DFT results

Compound  Symmetry  Functional  Result
C12H13N3O  P-1  r2SCAN+rVV10  valence-band hole effective mass at an angle of 2° to c 4.1 m₀; effective mass of holes in a direction inclined at 20° to [111] 13 m₀
Sr2Ru2O7  Fd-3m, #227  DFT (r2SCAN)  free-carrier plasma energy without interband screening 1.31 eV; percentage of solar radiation absorbed by an opaque slab 67 %; daylight transmission at 10 nm thickness 47 %; avg. Im ε_inter for λ from 800 to 2500 nm 4.7
Rb2La2PaSe6  C2/m, #12  hybrid DFT (HSE06)  computed VBM–CBM gap 2.2 eV
BiCoS2  R-3m, #166  DFT (r2SCAN)  L* 76; CIELAB a* 3; CIE 1976 b* coordinate -5; chroma in the CIE L*a*b* colour space 6